First-principles data

Task: estimate the PBE0-D3(BJ)/SMD//B3LYP-D4 result for aqueous Ge–H oxidation of germanium, modeled as a GeH(GeH3)2-H cluster, with H2O2 as the oxidant (no further explicit waters, etchant at 1 mol/L, one-step oxidation) (remark: this method missed its lab check; a closed shell was kept, though an open one is lower).
Answer: Gibbs energy of the transition state relative to the separated reactants (Ge-O forms, H-O forms, Ge-H breaks, O-O breaks and H transfer, 25 °C) 124.3 kJ/mol

Q: What does ωB97X-D3(BJ) give for gaseous RhF2⁺ (triplet, cation of: rhodium difluoride)?
A: The Rh-F distance (center to ligand) is 1.755 Å and the F-Rh-F angle is 180 degrees.